Simulation summary

[hybrid DFT (HSE06)] Ba2ZnSn (Fm-3m) (remark: without LO-TO splitting): ω_max(Γ) = 94 1/cm